formula & symmetry & case & theory & remark & E_surf [J m⁻²] \\
\hline
AlB2-type ScB2 & P6/mmm & (11-20) surface, 10.9 Å film & DFT-PBEsol & - & 3.27 \\
MnFe & No. 123 & (1 1 0) surface plane, 3.4 Å thick film & DFT-PBE & doubtful: it includes the strain energy of another functional's geometry & 3.26 \\
BaCuF4 & Cmc21 & (010) surface, 21.4 Å film & DFT-PBEsol & - & 0.28 \\
Ga2S2Se & No. 9 & (0 1 0) surface plane, 13.1 Å thick film & DFT-PBEsol & - & 0.43 \\